DFT results

formula, space group, case, theory, remark, result
tetragonal Al6Ca2O11, "P4_2/mnm, No. 136", interstitial F atom, "r2SCAN, against HSE06's band edges", -, "defect's donor level, below the conduction-band bottom 4.14 eV; defect's acceptor level, above the valence-band top 2.47 eV; defect's deepest level, from the nearer band edge 2.47 eV"
orthorhombic BeGeN2, "Pna2_1, No. 33", interstitial F atom, "r2SCAN, against HSE06's band edges", -, "defect's donor level, below the conduction-band bottom 3.54 eV; defect's acceptor level, above the valence-band top 1.89 eV; defect's deepest level, from the nearer band edge 1.89 eV"
TlYTeSe, R3m, interstitial H, "r2SCAN, against HSE06's band edges", -, "defect's donor level, below the conduction-band bottom 1.37 eV; defect's acceptor level, above the valence-band top 0.14 eV; defect's deepest level, from the nearer band edge 0.14 eV; formation energy of interstitial H⁺ at the valence-band top, from H2 gas 1.64 eV"
monoclinic Dy15H4O15F11, "Cm, No. 8", Dy-site Ca, "r2SCAN, against HSE06's band edges", 4f levels left out, "defect's donor level, below the conduction-band bottom 3.16 eV; defect's acceptor level, above the valence-band top 2.44 eV; defect's deepest level, from the nearer band edge 2.44 eV"
Ca3Ge7Si5O27, P1, Cr on Ge's site, "r2SCAN, against HSE06's band edges", -, "defect's donor level, below the conduction-band bottom 3.40 eV; defect's acceptor level, above the valence-band top 3.20 eV; defect's deepest level, from the nearer band edge 2.28 eV"
SrSnSe2, Fd-3m, Sb on Se's site, "r2SCAN+rVV10, against HSE06's band edges", -, "defect's donor level, below the conduction-band bottom 1.72 eV; Sb's acceptor level above the valence-band top 0.45 eV; defect's deepest level, from the nearer band edge 0.45 eV"
orthorhombic Sn3I4Br2, "Fdd2, No. 43", I-site Te, "r2SCAN+rVV10, against HSE06's band edges", -, "defect's donor level, below the conduction-band bottom 2.11 eV; dopant acceptor level above the valence-band top 0.41 eV; defect's deepest level, from the nearer band edge 0.41 eV"
rhombohedral Mg3Cu6As4S12, "R3, No. 146", Cu-site Ni, "r2SCAN, against HSE06's band edges", -, "defect's donor level, below the conduction-band bottom 1.24 eV; defect's acceptor level, above the valence-band top 1.56 eV; defect's deepest level, from the nearer band edge 0.57 eV; peak energy of the acceptor's emission 1.14 eV; defect's classical barrier to capture 2.98 eV"
T2-MgAl2C2, P-3m1, C vacancy, "r2SCAN+rVV10, against HSE06's band edges", -, "defect's donor level, below the conduction-band bottom 0.63 eV; defect's acceptor level, above the valence-band top 2.16 eV; defect's deepest level, from the nearer band edge 0.79 eV"
orthorhombic AlNbCs4As4, "I222, No. 23", interstitial H atom, "r2SCAN+rVV10, against HSE06's band edges", -, "defect's donor level, below the conduction-band bottom 0.59 eV; defect's acceptor level, above the valence-band top 0.63 eV; defect's deepest level, from the nearer band edge 0.50 eV; formation energy of interstitial H⁺ at the valence-band top 0.97 eV"
trigonal Nb3TeI7, "P3m1, No. 156", interstitial H atom, "r2SCAN+rVV10, against HSE06's band edges", -, "defect's donor level, below the conduction-band bottom 0.58 eV; defect's deepest level, from the nearer band edge 0.58 eV"
sulvanite-type copper tantalum selenide, -, Se-site As, "r2SCAN, against HSE06's band edges", -, "defect's donor level, below the conduction-band bottom 2.20 eV"
tetragonal LaBaHOF2, "P4/nmm, No. 129", Ba-site K, "r2SCAN+rVV10, against HSE06's band edges", -, "defect's donor level, below the conduction-band bottom 1.67 eV; defect's acceptor level, above the valence-band top 1.85 eV; defect's deepest level, from the nearer band edge 1.67 eV"
InAl2Sb3, P-4m2, interstitial H, "r2SCAN+rVV10, against HSE06's band edges", -, "defect's donor level, below the conduction-band bottom 1.07 eV; defect's acceptor level, above the valence-band top 0.40 eV; defect's deepest level, from the nearer band edge 0.40 eV; formation energy of interstitial H⁺ at the valence-band top 1.48 eV"
trigonal TiAl2La2SrO9, "P3c1, No. 158", interstitial Ag atom, "r2SCAN, against HSE06's band edges", -, "defect's donor level, below the conduction-band bottom 0.68 eV; defect's deepest level, from the nearer band edge 1.76 eV"
tetragonal Zn2GeSiAs4, "I-4, No. 82", interstitial H atom, "r2SCAN+rVV10, against HSE06's band edges", -, "defect's donor level, below the conduction-band bottom 0.76 eV; defect's acceptor level, above the valence-band top 0.68 eV; defect's deepest level, from the nearer band edge 0.68 eV; formation energy of interstitial H⁺ at the valence-band top 1.28 eV"
cubic La2BaO4, "Fd-3m, No. 227", interstitial H atom, "r2SCAN, against HSE06's band edges", -, "defect's donor level, below the conduction-band bottom 1.47 eV; defect's acceptor level, above the valence-band top 3.36 eV; defect's deepest level, from the nearer band edge 1.47 eV; formation energy of interstitial H⁺ at the valence-band top, from H2 gas -1.73 eV"
orthorhombic rhodium diselenide (RhSe2), "Pnma, No. 62", interstitial H atom, a hydrogen-like model (on r2SCAN's band mass), a hydrogen-like estimate, "defect's donor level, below the conduction-band bottom 0.03 eV; defect's deepest level, from the nearer band edge 0.03 eV"
tetragonal Al2MgGeSb4, "I-42m, No. 121", interstitial H atom, "r2SCAN+rVV10, against HSE06's band edges", -, "defect's donor level, below the conduction-band bottom 0.53 eV; defect's acceptor level, above the valence-band top 0.56 eV; defect's deepest level, from the nearer band edge 0.53 eV; formation energy of interstitial H⁺ at the valence-band top 1.17 eV"
MgAl2O4 spinel, Fd-3m, interstitial Ag, "r2SCAN, against HSE06's band edges", -, "defect's donor level, below the conduction-band bottom 0.76 eV; defect's acceptor level, above the valence-band top 6.42 eV; defect's deepest level, from the nearer band edge 1.71 eV"
tetragonal Zr2O2SeS, "P4/nmm, No. 129", interstitial H atom, "r2SCAN+rVV10, against HSE06's band edges", -, "defect's donor level, below the conduction-band bottom 0.11 eV; defect's acceptor level, above the valence-band top 1.25 eV; defect's deepest level, from the nearer band edge 0.11 eV; formation energy of interstitial H⁺ at the valence-band top 1.46 eV"
orthorhombic scandium(III) oxide (Sc2O3), "Pbcn, No. 60", interstitial F atom, "r2SCAN, against HSE06's band edges", -, "defect's donor level, below the conduction-band bottom 3.56 eV; defect's acceptor level, above the valence-band top 1.84 eV; defect's deepest level, from the nearer band edge 1.84 eV"
cubic double perovskite strontium aluminum tantalate, -, interstitial F atom, "r2SCAN, against HSE06's band edges", -, "defect's donor level, below the conduction-band bottom 3.01 eV; defect's acceptor level, above the valence-band top 2.19 eV; defect's deepest level, from the nearer band edge 2.19 eV"
trigonal B3AsP2, "P3m1, No. 156", interstitial H atom, "r2SCAN, against HSE06's band edges", -, "defect's donor level, below the conduction-band bottom 1.10 eV; defect's acceptor level, above the valence-band top 0.44 eV; defect's deepest level, from the nearer band edge 0.44 eV; formation energy of interstitial H⁺ at the valence-band top 2.89 eV"